When an ordered monolayer of the carboxylic acid C12H24O3 (R-COOH → RCOO* + ½ H2, R = 11-hydroxyundecyl) on bare Ta(110) (5.21 molecules per nm², 2 per cell) is calculated with rev-vdW-DF2 (remark: not checked against measurements), the work function of the uncoated surface is 5.02 eV. When wurtzite-structure ZnS with 33.3% of its cation sites occupied by Mg (stress-free, one quasi-random Zn32Mg16S48 cell) is calculated with r2SCAN+rVV10 (remark: not checked against measurements), the lattice constant a is 3.864 Å and the lattice constant c is 6.305 Å. When Al_i migration in HfSiO4 [I41/amd] (path: the lowest for long-range travel, charge +1) is calculated with r2SCAN meta-GGA (remark: a rival form or path lies close; not checked against measurements), the migration barrier at a hydrostatic volume change of -1.5% is 1.738 eV, the migration barrier at a hydrostatic volume change of +1.5% is 1.808 eV, the migration barrier at -2% biaxial strain in the (001) plane is 1.774 eV, the migration barrier at +2% biaxial strain in the (001) plane is 1.768 eV, the migration barrier at -1% strain under uniaxial stress along [100] in the most favourable orientation is 1.770 eV and the migration barrier at +1% strain under uniaxial stress along [100] in the most favourable orientation is 1.768 eV. We ran r2SCAN+rVV10 on a supported Pd_5 cluster on bare TaC(100) (lowest form found, unreacted with the surface) (remark: this method missed its lab check; this method wrongly makes the bulk metal magnetic) and found that its energy per atom relative to the bulk metal is 0.30 eV. When N on the O site complexed with Sn on the In site (NO–SnIn) in bixbyite In2O3 [Ia-3] (charge +1, spin 1/2, on the In site with 6 O at a mean 2.18 Å, about C1 symmetry, nucleus: N with 1 Sn at 2.12 Å and 3 In at 2.17 to 2.51 Å, part of the defect and with the most spin) is calculated with HSE06 hybrid DFT, the principal ¹⁴N hyperfine value (smallest in size) is -12.1 MHz, the principal ¹⁴N hyperfine value (middle in size) is -12.6 MHz, the principal ¹⁴N hyperfine value (largest in size) is 97.9 MHz and the core-polarization part of the isotropic ¹⁴N hyperfine coupling is -38.2 MHz. We ran PBEsol ΔSCF on r2SCAN+rVV10 geometries on a surface O atom (bonded to 2 Al, and to Si of the adsorbate; level with the adsorbate-free surface's top heavy atom; one of 2 alike) beside the adsorbed product of the step O-H* + O-SiH3* → (O)2SiH2* + H2 (earlier: SiH3(NiPr2) binds at O-H and loses NiPr2 as HNiPr2) on hydroxylated α-Al2O3(0001), with 15.3 bridging OH per nm² (coverage 0.73 per nm²) (remark: its lab check passed, but had no case like this; the product may have lower forms) and found that its core-level O 1s binding energy (from the vacuum level of the adsorbate-free surface, calibrated to one measured line) is 535.10 eV and its core-level O 1s binding-energy shift (relative to the substrate's own line) is 0.76 eV. We ran ωB97X-D3(BJ) on the product complex of the gas-phase ligand exchange Sb(N(CH3)2)3 + Si2H6 → SbH(N(CH3)2)2 + CH3N(CH3)SiH2SiH3 (singlet) and found that its Sb-N distance (bond that the reaction breaks) is 2.85 Å, its Sb-N Mayer bond order (bond that the reaction breaks) is 0.10, its Si-H distance (bond that the reaction breaks) is 3.42 Å, its Si-H Mayer bond order (bond that the reaction breaks) is 0.00, its Sb-H distance (bond that the reaction forms) is 1.70 Å and its Sb-H Mayer bond order (bond that the reaction forms) is 0.95. We ran rev-vdW-DF2 on the surface-bound S atom on the Si-terminated IrSi(011) slab (axes b < a < c, 1.3 S atoms/nm², most stable site) (remark: this method missed its lab check on pure metals) and found that its adsorption energy (S taken from gaseous H2S minus H2, negative if exothermic) is -1.27 eV. We ran r2SCAN + transition-state theory with a kT/h prefactor on a regular O atom near the interface of amorphous SiO2 on rutile SnO2(101) (0.3 Å into the rutile SnO2 from interface 1, total charge +1, reaction: O-H → H on another O, sought towards the channel's middle) (remark: one path at one site in one model; the reactants have a lower arrangement; not checked against measurements) and found that its log10 of the zero-point-corrected forward rate per second (at 125 °C) is 10.6 and its log10 of the zero-point-corrected forward rate per second (at 400 °C) is 11.8. We ran r2SCAN+rVV10 on a Pca2_1 ZrO2 (010) slab in vacuum (2 cation layers) (polar axis c, with 2 × (O replaced by 2 F) on each face per 27 Å² cell) (remark: not checked against measurements; it may have no barrier to the lower form; only metastable) and found that its polar displacement in the film's middle as a share of the bulk's (along the bulk's direction) is 98 %, its polar displacement of the cations relative to the anions in the film's middle (in-plane magnitude) is 0.282 Å and its polar displacement of the cations relative to the anions in the film's middle (out-of-plane magnitude) is 0.000 Å. We ran r2SCAN+rVV10 on one triplet O2 molecule in MgSiO3 with an amorphous structure (at one cell's lowest site, centred 2.25 Å from the nearest atom of the undisturbed glass, closest contact O to Mg 2.48 Å, at rest) (remark: a learned potential made the glass; the search can miss sites where the gas takes an electron or reacts) and found that its Bader charge of the molecule is -0.10 e, its share of the free molecule's spin that stays on it is 0.96, its bond length in the molecule is 1.225 Å, its largest displacement of an atom of the glass is 0.29 Å and its strain energy of the glass is 0.25 eV. When the reaction H2* → 2 H* on Al-terminated γ-TiAl(110) precovered with 11.0 Cl per nm² (1.37 nm² cell) is calculated with harmonic transition-state theory on rev-vdW-DF2 (remark: this method missed its lab check on clean surfaces' barriers; the layer has a lower arrangement that the search missed; the barrier may be too high, as the path starts above the reactants' lowest state; the surface itself rearranges; counts from the reactant's rearranged layer; the top may be too high, as its layer is in a higher form than the reactant's; may include a further rebuilding of the surface; the layer is metastable; the saddle is mainly another motion than the bond's breaking), the log10 of the reaction probability per collision from the gas (300 °C, if the layer doesn't block it) is -15.5.